Calculated properties

Formula, Symmetry, Case, Functional, dNN(Ni–Te) at q = +1 [angstrom], "Ni off-site displacement, q = +1 [angstrom]"
2H-MoTe₂, "P6₃/mmc, no. 194", substitutional nickel impurity at the molybdenum site (Ni_Mo), r2SCAN+rVV10, 2.58, 0.05